{"compound": "monoclinic magnesium antimonide(100) surface", "space_group": "P2/m", "method": "r2SCAN", "surface energy [J/m²]": 0.4}
{"compound": "tetragonal AcCdPO", "space_group": "P4/nmm", "method": "r2SCAN", "magnetic moment per atom [μ_B/atom]": 0.0}
{"compound": "tetragonal SrLaOs2Ir2Si4", "space_group": "P-4m2", "method": "Meep, on r²SCAN", "image contrast of the mask's dense lines [%]": 96.5, "mask-induced best-focus difference between two pitches [nm]": 5.5}
{"compound": "rhombohedral CaMgSe2", "space_group": "R-3m", "method": "G0W0 with spin-orbit coupling", "theoretical band gap Eg [eV]": 4.3}
{"compound": "hexagonal Sc2BeAl3", "space_group": "P6_3/mmc", "method": "r2SCAN", "volume [Å³ per atom]": 17}
{"compound": "monoclinic Cs3RbPb2Ge2", "space_group": "C2", "method": "r2SCAN", "bulk modulus B0 [GPa]": 10}
{"compound": "cubic ScPt3H", "space_group": "Pm-3m", "method": "r2SCAN", "magnetic moment per atom [μ_B/atom]": 0.0}
{"compound": "3R-AgScO2", "method": "r²SCANh", "optical dielectric constant": 4.98, "lowest Γ-point optical vibrational wavenumber [1/cm]": 94, "maximum phonon frequency ω_max at Γ (with NAC) [1/cm]": 703}